First-principles data

| crystal | symmetry | system | method | result |
|---|---|---|---|---|
| chalcopyrite ZnGeAs2 | I-42d | - | r2SCAN | RMS displacement per Cartesian direction of Zn atoms at 0 K 4.7 pm; RMS displacement per Cartesian direction of Zn atoms at 300 K 10.6 pm; RMS displacement per Cartesian direction of Ge atoms at 0 K 4.1 pm; RMS displacement per Cartesian direction of Ge atoms at 300 K 8.7 pm; RMS displacement per Cartesian direction of As atoms at 0 K 4.1 pm; RMS displacement per Cartesian direction of As atoms at 300 K 8.8 pm |
| hexagonal Ca3La3(BO3)5 | P6_3mc | at 600 K | r2SCAN | lattice thermal conductivity 1.3 W m⁻¹ K⁻¹; isotopically pure lattice thermal conductivity 1.3 W m⁻¹ K⁻¹; phonon thermal conductivity for a grain size of 100 nm 1.2 W m⁻¹ K⁻¹; phonon thermal diffusivity D_ph 0.41 mm²/s; constant-volume volumetric heat capacity ρc_v 3.03 MJ/(m³ K); mode-heat-capacity-weighted average anharmonic linewidth as a percentage of frequency 5.7 |
| rhombohedral TlPrTe2 | R-3m | holes in the valence band | HSE06 | max. power factor/τ (T = 300 K) 1.8 ×10¹⁰ W/(m K² s); max. power factor/τ (T = 600 K) 5.0 ×10¹⁰ W/(m K² s); max. power factor/τ (T = 900 K) 9.6 ×10¹⁰ W/(m K² s) |
| Ga7Te10 | R32 | - | r2SCAN+rVV10 and r2SCAN | second-order elastic constant C11 44.5 GPa; second-order elastic constant C12 12.6 GPa; second-order elastic constant C13 13.2 GPa; second-order elastic constant C33 63.7 GPa; second-order elastic constant C44 17.4 GPa; second-order elastic constant C14 -2.1 GPa |